Formula  Symmetry  Functional  Result
IrSe₄Ti  C2/m, no. 12  r2SCAN+rVV10  Bader partial charge averaged over Ti sites 1.69 e; Bader partial charge averaged over Ir sites 0.22 e; Bader partial charge averaged over Se sites -0.48 e
F₁₅Hf₃Pr  R3m, no. 160  r2SCAN shifted to the HSE06 gap  RI (long-wavelength limit) 1.52; high-frequency dielectric constant 2.31; n(589 nm) 1.53; birefringence in the long-wavelength limit 0.014; optical birefringence at 589 nm 0.014; V_d 90
Ir₃Sc₄Zn  I4/mmm, no. 139  r²SCAN  width of the hyperbolic frequency range 0.00 eV; mean imaginary part of the interband dielectric function from 800 to 2500 nm 47
Ag₂MoPd₉  P4/mmm, no. 123  r²SCAN  unscreened Drude plasma energy 3.52 eV; minimum Drude plasma frequency over polarization directions 3.24 eV; lowest plasmon frequency 7.94 eV; LSPR quality factor −ε′/ε″ (λ = 633 nm) 0.33; total solar absorptance of an opaque surface 32 %; visible light transmission (VLT) through a 10 nm film 16 %
CrF₅NaORb₂  Fmm2, no. 42  r2SCAN+U  electron band mass 9.30 m_e
H₂InNpO₆  P-1, no. 2  r²SCAN  In 5s orbital occupancy per atom 0.5; In 5s-band center vs. VBM (occupied states) -5.46 eV; In 5p orbital occupancy per atom 0.7; In 5p-band center vs. VBM (occupied states) -3.76 eV; Np 6d orbital occupancy per atom 1.7; Np 6d-band center vs. VBM (occupied states) -3.44 eV
HfMg₂Pd₃  P4/mmm, no. 123  r²SCAN  cell volume per atom 16.8 A^3/atom
CoGaIrMn  F-43m, no. 216  r²SCAN  fractional change in magnetic moment per fractional change in volume 0.73; bulk modulus (K) 187 GPa